Computed values

Formula; System; Functional; Remark; Recoil energy at the ejection threshold [eV]; Recoil threshold in units of the frozen-atom removal energy
clean m-HfO2(-111); recoil ejection of O from the surface, kick 50° from the outward normal at a random open azimuth to the O atom, which has 2 O-Hf bonds to the surface and is outermost, 1.31 nm² cell at 0 K; r2SCAN molecular dynamics; "not checked against measurements; a weaker kick sends it skimming sideways, and might free it in the end"; 16.1; 1.63
initially bare α-Al2O3(0001), then modified (O replaced by 2 Cl: 2.9 per nm²); recoil ejection of AlCl from the surface, kick along the outward normal to the group fragment of 1 Al and 1 Cl as a whole with ligands that it shared with its neighbours, which has 3 Al-O and 1 Cl-Al bonds to the surface and whose Al lies 2.31 Å below the highest atom, 1.37 nm² cell at 0 K; r2SCAN molecular dynamics; "not checked against measurements; a weaker kick already tears the group apart; the threshold for a recoil of one of its atoms alone could be quite different"; 21.9; 1.83
initially bare Mo(100), then modified (added S: 15.2 per nm²); recoil ejection of S from the surface, kick along the outward normal to the S atom, which has 3 S-Mo bonds to the surface and is outermost, 0.79 nm² cell at 0 K; r2SCAN molecular dynamics; this method missed its lab check on differences between elements' cohesive energies; 6.20; 1.04
Si(100)-(2×1) with F-saturated dimers (1 F on each dimer Si); recoil ejection of Si from the surface, kick along the outward normal to the Si atom, which has 4 Si-Si bonds to the surface and lies 2.71 Å below the highest atom, 1.18 nm² cell at 0 K; r2SCAN molecular dynamics; "this method missed its lab check on differences between elements' cohesive energies; it passes close to another atom"; 13.0; 1.44